DFT results

| crystal | system | functional | remark | Pt 4f7/2 core-level binding energy (CLBE, Fermi-level reference, aligned to one measured peak) [eV] | XPS chemical shift of Pt 4f7/2 from the substrate component [eV] |
|---|---|---|---|---|---|
| (111) surface of platinum with 25% of its fcc hollows occupied by oxygen in a 2×2 superstructure | surface Pt atom (bonded to O and 9 Pt, and to C of the adsorbate; 0.8 Å below the adsorbate-free surface's top heavy atom) beside the adsorbed product of the step RuCp2 → Ru(C5H5)* + C5H5*, θ = 0.94 nm⁻² | RPBE ΔSCF on r²SCAN+rVV10 geometries | its lab check passed, but had no case like this; the program warned about the relaxation's electronic state; the product may have lower forms | 71.51 | 0.45 |